Simulation summary

crystal  system  theory  Bader net atomic charge of the reacting W at the saddle point [e]  Bader net atomic charge of the reacting C at the saddle point [e]  Bader net atomic charge of the reacting H at the saddle point [e]
bare W(110) slab  reaction Zr(NMe2)4 → C8H23N4Zr* + H* (by C-H scission; Zr(NMe2)4 = tetrakis(dimethylamido)zirconium) at a full inhibitor layer of bis(dimethylamino)dimethylsilane (bound by SiMe2(NMe2)2 → SiC4H12N* + C2H6N*; 1.3 per nm²), lateral cell area: 1.48 nm²  r2SCAN+rVV10  0.26  0.27  -0.19